First-principles data

We ran r²SCAN on CoAlSi (Pnma) and found that its ΔHf is -0.39 eV per atom.